{"formula": "EI fragmentation BH(OH)₂ + e⁻ → [OH]⁺ + BH(OH) + 2e⁻ (gas phase)", "xc": "r2SCAN-D4//ωB97X-D3(BJ)", "remark": "not checked against measurements", "0 K thermochemical threshold energy [eV]": 19.13}
{"formula": "[Bi(H₂O)₈]3+ + C₅H₇O₂- = [Bi(C₅H₇O₂)(H₂O)₆]2+ + 2 H₂O (aqueous)", "case": "ligand, in any protonation state: acetylacetonate", "xc": "ωB97M-V/SMD//B3LYP-D4 with 12 explicit outer waters", "remark": "this method missed its lab check; the method's mean absolute error on like measurements is 1.8 log units", "binding constant expressed as log10 K at 25 °C": 10.2, "standard Gibbs free energy of reaction at 25 °C [kJ/mol]": -58.1}
{"formula": "low-density a-InGaZnO₄ (ρ = 5.24 g/cm³)", "case": "metal with a share of the trapped electrons at interstitial H (charge -1; with two electrons trapped on metals)", "xc": "LAK on r2SCAN geometries", "remark": "such values missed their lab check; a learned potential made the glass; some sites may ionize in a larger cell; most sites include a lasting rearrangement of the glass; most sites are probably less stable than at charge +1", "site-averaged magnitude of the ⁶⁷Zn NMR quadrupolar coupling C_Q (4 such Zn sites) [MHz]": 23.9, "lowest absolute value of C_Q(⁶⁷Zn) across 4 Zn-occupied sites [MHz]": 10.7, "maximum absolute nuclear quadrupole coupling constant C_Q of zinc-67 among 4 sites where that atom is zinc [MHz]": 42.4, "standard deviation (1σ) of the magnitude of the ⁶⁷Zn quadrupolar coupling constant C_Q over 4 Zn sites [MHz]": 13.3}
{"formula": "step in which adsorbed CH₃N(CH₃)CH₂C(CH₂)O and adsorbed O react to give adsorbed CH₃N(CH₂)CH₂C(CH₂)O and adsorbed OH on Cu(111)", "xc": "harmonic transition-state theory on RPBE//rev-vdW-DF2", "log10 of the forward rate constant in site⁻¹ s⁻¹ at 200 °C and unit coverages": 0.4, "log10 of the forward rate constant in site⁻¹ s⁻¹ at 300 °C and unit coverages": 2.5, "log10 of the forward rate constant in site⁻¹ s⁻¹ at 400 °C and unit coverages": 4.0, "log₁₀(k_−1/s⁻¹), reverse step, per site with θ = 1 for each reacting adsorbate, T = 300 °C": 5.4}
{"formula": "the reaction CH3CHCH* → CH2CHCH* + H* on Al-terminated θ-CuAl2(001)", "xc": "harmonic transition-state theory on optB88-vdW//rev-vdW-DF2", "remark": "the same calculation in rev-vdW-DF2 missed its lab check on barriers", "log10 of the forward rate constant in s⁻¹ at 200 °C": 1.3, "log10 of the forward rate constant in s⁻¹ at 300 °C": 3.4, "log10 of the forward rate constant in s⁻¹ at 400 °C": 4.8, "log₁₀(k_−1/s⁻¹), reverse step, per site with θ = 1 for each reacting adsorbate, T = 300 °C": 6.8}
{"formula": "LaPd", "sg": "Cmcm", "xc": "PBEsol + Boltzmann transport", "remark": "the same calculation in r2SCAN missed its lab check", "phonon-limited electrical resistivity along a at 373 K [μΩ·cm]": 26.8, "ρ_b(373 K), phonon-limited [μΩ·cm]": 33.5, "ρ_ph along the c axis at 373 K [μΩ·cm]": 20.1, "orientationally averaged phonon-limited resistivity at 373 K [μΩ·cm]": 25.7}
{"formula": "sodium thallide (NaTl)", "sg": "P6₃/mmc", "case": "r²SCAN geometry", "xc": "LAK + Boltzmann transport with a constant relaxation time", "remark": "the same calculation in r2SCAN missed its lab check on Hall coefficients for a constant mean free path; so anisotropic that a polycrystal's value can lie far from the mean", "ordinary R_H at 295 K (H ∥ a, low-field limit, negative if electron-like) [×10⁻¹⁰ m³/C]": -78.4, "ordinary weak-field Hall coefficient at 295 K with the field along the c axis (negative for electron-like carriers) [×10⁻¹⁰ m³/C]": -20.9, "ordinary ⟨R_H⟩ (295 K, B → 0, orientation average) [×10⁻¹⁰ m³/C]": -59.2}
{"formula": "Mn substituting for Mo at the (112)[1-10] symmetric tilt grain boundary in C11b MoSi2", "case": "substituting on the most compressed Mo site, one solute atom per 0.82 nm²", "xc": "DFT-r2SCAN", "remark": "not checked against measurements", "energy change on moving the solute from a substitutional site in bulk MoSi₂ to the segregation site [eV]": -0.23}
{"formula": "the reaction iPr-dad* → CH3CH(CH3)NCHCNCH(CH3)CH3* + H* on Co/Si-terminated CoSi(100)", "case": "iPr-dad: 1,4-diisopropyl-1,4-diazabutadiene", "xc": "rev-vdW-DF2", "length of the breaking C-H bond in the transition state [Å]": 1.48, "imaginary frequency of the transition state (magnitude, rigid slab) [cm⁻¹]": 998, "net Bader charge of the adsorbate at the transition state [e]": -1.45, "ZPE correction to E_a,fwd [eV]": -0.17}
{"formula": "P adatom on the Al-terminated RuAl(100) surface", "case": "1.4 P atoms per nm², energetically preferred site", "xc": "r2SCAN+rVV10 on rescaled rev-vdW-DF2 geometries", "remark": "the same calculation in rev-vdW-DF2 missed its lab check on pure metals", "reaction energy ΔE of PH₃(g) → P(ads) + 3/2 H₂(g) (ΔE < 0 exothermic) [eV]": -1.39}
{"formula": "SiC", "sg": "F-43m", "case": "in shear on (111) along [1-10], other stresses relaxed", "xc": "DFT-r2SCAN", "τ_true(γ = 1.4%) [GPa]": 2.32, "τ_true(γ = 3.5%) [GPa]": 5.78, "τ_true(γ = 7%) [GPa]": 11.3, "τ_true(γ = 10.5%) [GPa]": 16.5, "τ_true(γ = 14%) [GPa]": 21.1, "τ_true(γ = 17.5%) [GPa]": 25.1}
{"formula": "gaseous SiF(OH)2", "case": "name: fluorodihydroxosilicon", "xc": "binary-encounter-Bethe (BEB) theory on Hartree-Fock orbitals with an ωB97M-V threshold", "remark": "not checked against measurements", "Maxwellian-averaged ionization rate coefficient at an electron temperature of 2 eV [m³/s]": 1.4e-16, "Maxwellian-averaged ionization rate coefficient at an electron temperature of 3 eV [m³/s]": 9.7e-16, "Maxwellian-averaged ionization rate coefficient at an electron temperature of 5 eV [m³/s]": 6.2e-15, "Maxwellian-averaged ionization rate coefficient at an electron temperature of 10 eV [m³/s]": 3.6e-14}
{"formula": "interface formed by joining the bcc molybdenum (110) and C40 NbSi₂ (0001) surfaces", "case": "bottom layer named first, 11:4 surface-cell coincidence, residual strain ≤ 2.4%, close-packed rows at 11° to those of the preceding crystal", "xc": "DFT-r2SCAN", "remark": "an idealized interface", "electrons lost per unit area by the lower Mo (Bader analysis, negative if gained) [e/nm²]": 0.8, "net Bader charge per area of the upper NbSi₂ [e/nm²]": -0.8}
{"formula": "polar Pca2_1 Hf₀.₅Zr₀.₅O₂(001) slab between the (110) faces of two tungsten electrodes shorted together", "case": "8 cation planes thick, ordered alloy, bcc W strained to fit the film, abrupt single-domain model, polarization counted from cubic fluorite, with 1/6 O removed for each outermost cation at its top interface, polarized toward the top interface, at the interface that the polarization points away from", "xc": "r2SCAN+rVV10", "remark": "not checked against measurements", "N_contacts/A for O(film)–W(electrode) [per nm²]": 18.9, "closest O(film)···W(electrode) contact [Å]": 2.07, "average O(film)–W(electrode) contact distance [Å]": 2.18, "N_contacts/A for Zr(film)–W(electrode) [per nm²]": 13.9, "closest Zr(film)···W(electrode) contact [Å]": 2.94, "average Zr(film)–W(electrode) contact distance [Å]": 3.41}
{"formula": "diamond cubic silicon", "case": "complex of interstitial H and a substitutional Sn impurity, total magnetic moment 1 μB for q = 0 and 0 μB for q = -1", "xc": "HISS", "remark": "one charge is never the lowest (negative U); such values missed their lab check", "E_rel (q = 0, from the q = -1 geometry) [eV]": 0.12, "electron–phonon coupling strength (Huang–Rhys factor) in charge state 0, from the geometry of charge state -1": 6.5, "energy of the effective phonon mode at charge 0, 1D configuration coordinate for the 0/-1 transition [meV]": 19, "E_rel (q = -1, from the q = 0 geometry) [eV]": 0.14, "electron–phonon coupling strength (Huang–Rhys factor) in charge state -1, from the geometry of charge state 0": 6.8, "energy of the effective phonon mode at charge -1, 1D configuration coordinate for the 0/-1 transition [meV]": 20}
{"formula": "gaseous TiCp2Me2", "case": "name: bis(cyclopentadienyl)dimethyltitanium", "xc": "r2SCAN-D4//ωB97X-D3(BJ)", "remark": "not checked against measurements", "vertical ionization energy [eV]": 7.94, "adiabatic ionization energy [eV]": 7.43, "E(neutral) − E(anion) with both at the neutral equilibrium geometry [eV]": 0.30, "AEA [eV]": 0.70, "vertical detachment energy of the anion [eV]": 0.70}
{"formula": "amorphous SiOCN with 11 at.% H (Si₄₀O₄₀N₁₈C₁₀H₁₄ model)", "case": "reaction Si-N + NH3 → Si-NH2 + H-N of one molecule with one Si-N bond, one scissile bond (1.8 Å, chosen for a low TS), attacked Si center bonded to 1 O, 2 N and 1 C, leaving-group N to 3 Si at 111° and 131° to the scissile bond", "xc": "PBE0-D3(BJ) on r2SCAN+rVV10 geometries", "remark": "barely checked against measurements; the glass is a bond-switching model; other bonds change too; probably about 0.2 eV too low, to judge by coupled cluster on molecules; includes the molecule's move from another atom, where it may react more easily", "activation energy relative to the molecule's lowest-energy state next to the bond [eV]": 0.73}
{"formula": "gas-phase reaction MoO₂I₂⁻ → MoOI₂ + O⁻", "xc": "ωB97M-V//ωB97X-D3(BJ)", "remark": "not checked against measurements; unsure, as CCSD(T) disagrees", "ΔE_diss(0 K) [eV]": 7.29}
{"formula": "a-InGaZnO (In:Ga:Zn = 1:3:2)", "case": "Zn atom (bonded to 3 O; to 4 O without the defect; 3.48 Å from the defect) at interstitial H (charge -1; as a hydroxyl; nearest metals Ga at 2.4 Å, Ga at 2.5 Å, Ga at 2.5 Å, Ga at 2.7 Å and In at 3.3 Å)", "xc": "DFT-r2SCAN", "remark": "such values missed their lab check; a learned potential made the glass; it may ionize in a larger cell; metals trap two of the electrons, and in HSE06 such forms are almost never as stable as charge +1", "⁶⁷Zn NQCC (C_Q) [MHz]": 43.0, "electric field gradient asymmetry parameter": 0.60}
{"formula": "amorphous-phase Si₃N₄", "case": "reaction Si-N + HCl → Si-Cl + H-N of one molecule with one Si-N bond, single reaction site picked for a low TS: breaking bond 1.74 Å, first shell of attacked Si 4 N, first shell of leaving N 3 Si, angles to the bond at leaving atom 91° and 124°", "xc": "rev-vdW-DF2 on r2SCAN+rVV10 geometries", "remark": "the same calculation in r2SCAN+rVV10 missed its lab check on reaction energies; a learned potential made the glass; the molecule falls apart with no barrier; the attacked bond doesn't fully break", "reaction energy ΔE referenced to the isolated molecule and the bare glass, negative if favorable [eV]": 1.64}
{"formula": "anatase TiO₂ co-doped with 1 Lu and 1 Ta on Ti sites per 8 formula units", "case": "space group P4̄, lowest-energy configuration sampled, fully relaxed at zero pressure, a ≤ b in the parent anatase frame, single domain, strain held fixed, 0 K", "xc": "DFT (LDA)", "remark": "the same calculation in r2SCAN+rVV10 missed its lab check; a very soft mode makes the permittivity uncertain along one axis; functionals disagree over twofold along one direction; functionals disagree on whether it's polar", "isotropic average of the static dielectric tensor": 168, "ε_s along a": 241, "ε_b(0)": 241, "static dielectric constant along c": 20.2}
{"formula": "ZrO₂:Ti (Pca2₁, Ti on 6.25% of cation sites)", "case": "lattice-matched to the polar phase's (111) plane under +2% biaxial strain, own minimum-energy orientation, cation disorder from a single Zr₃₀Ti₂O₆₄ SQS", "xc": "DFT (LDA)", "remark": "not checked against measurements", "minimum pseudocubic lattice parameter [Å]": 5.032, "intermediate-length cell edge in the pseudocubic setting [Å]": 5.040, "longest edge of the pseudocubic cell [Å]": 5.255}
{"formula": "gaseous Co(allyl)(CO)3", "case": "name: (allyl)tricarbonylcobalt", "xc": "ωB97M-V//ωB97X-D3(BJ)", "energy change of the cation on relaxation from the neutral geometry [eV]": -0.70}
{"formula": "iridium (Ir)", "sg": "Fm3̄m", "case": "molybdenum replacing iridium at the pure edge (1/2)⟨110⟩ dislocation, b = 1/2⟨110⟩, line direction ⟨112⟩, slip plane (111), defect spacing of 9.4 Å along the line", "xc": "r2SCAN on PBEsol geometries", "remark": "this method missed its lab check in other metals", "E_b to the dislocation, positive if attractive [eV]": 0.44}